Simulation summary

## h-BN, vacancy on the B sublattice (V_B), at the measured lattice, charge -1, spin 1, about D3h symmetry, nucleus: B with 3 N at 1.44 to 1.45 Å, 3.3 Å from the atom with the most spin, mean of 6 alike
HSE06 results
remark: in a test radical the isotropic part was over 25% off the all-electron value
a_iso(¹¹B): 0.02 MHz
dipolar hyperfine coupling T of ¹¹B (A∥ = a_iso + 2T): 0.36 MHz